Simulation summary

Task: estimate the transition-state theory on r²SCAN+rVV10 result for the reaction [CHO2]* + Ru(EtCp)2 → EtCp* + [CHO2]Ru(EtCp) (Ru(EtCp)2 = bis(ethylcyclopentadienyl)ruthenium) at a full inhibitor layer of HCOOH (bound by HCOOH + OH* → CHO2* + H2O; 1.4 per nm²), less one molecule per cell, on methylated amorphous SiO2 with 2.8 × 10¹⁴ Si-CH3/cm² and 1.4 × 10¹⁴ OH/cm² (SiOCH model) (1.45 nm² supercell, gas pressure 10 Pa) (remark: not checked against measurements; from a constrained structure, not a true saddle; one patch of a glass that a learned potential made; the slab may have a lower form; with estimated vibrations).
Answer: log10 of the pre-exponential factor for the reaction from the adsorbed state in s⁻¹ at 250 °C 13.2 and log k (base 10, k in s⁻¹) for the surface reaction from the adsorbed state at 250 °C -20.2